Within r²SCAN+rVV10, a gain peak (mostly the antisymmetric C-H stretch of CH3 bonded to N) in the infrared difference spectrum (after less before, reacting groups only, field normal to the surface, 20 cm-1 line width) of the step O-Hf(C5H5)(NMe2)2* → O-HfH(C5H5)(NMe2)* + MeN=CH2 (earlier: HfCp(NMe2)3 binds at O-H and loses NMe2 as HNMe2) on α-cristobalite SiO$_2$(101) with a single-silanol density of 4.9 nm⁻² (1.6 nm² cell) (remark: not checked against measurements; the product may have lower forms) is found to have an infrared intensity gained (per cell, as that of one line of the same height) of 5.0 km/mol.